Q: What does r2SCAN give for orthorhombic Y2Au2Sn (Immm) (cell parameters taken from Y2Pt2Sn)?
A: The theoretical bandgap is 0.00 eV.